Computed values

- indium gallium zinc oxide InGaZnO4 [P2/m, No. 10], (Zn_{Ga} + Zn_{Ga}) complex, Ga and Zn ordered in rows, charge 0, spin 1, about C2h symmetry, nucleus: In with 6 O at 2.16 to 2.21 Å, 3.27 Å from the atom with the most spin, mean of 2 alike: DFT-HSE06 quadrupole coupling eQVzz/h of ¹¹⁵In 180 MHz, field-gradient asymmetry η 0.29, net spin on the atom (in its Voronoi cell) -0.002 electrons, net s spin on the atom (in its PAW sphere) -0.001 electrons, net p spin on the atom (in its PAW sphere) -0.001 electrons
- bixbyite In2O3, S_{O}, charge +3, spin 1/2, about C1 symmetry, nucleus: In with 5 O at 2.07 to 2.25 Å and 1 S at 2.63 Å, 2.63 Å from the atom with the most spin: r²SCAN on HSE06 geometries (remark: this charge is never the stable one) quadrupole coupling eQVzz/h of ¹¹⁵In 218 MHz, net spin on the atom (in its Voronoi cell) -0.002 electrons